Simulation summary

Formula, System, Theory, Remark, Length of the breaking Ir-C bond in the transition state [Å], TS imaginary mode frequency with a frozen slab (absolute value) [1/cm], "q_ads(TS), net Bader charge [e]", Zero-point energy correction to the forward activation energy [eV]
the reaction IrCl(CO)3* → IrCl(CO)2* + CO* on Ir(111) precovered with 3.9 C2H5 per nm², 1.03 nm² cell, rev-vdW-DF2, "the layer rearranges into a higher form than its reference, and a lower one may exist", 2.69, 127, -0.65, -0.02